{"formula": "surface reaction CHCHCHCCH_ads → CHCHCH_ads + CHC_ads at the Hf/N-terminated (100) surface of HfN", "xc": "RPBE//rev-vdW-DF2", "remark": "the program warned about an electronic state", "energy barrier for the surface reaction from the adsorbed initial state [eV]": 1.07}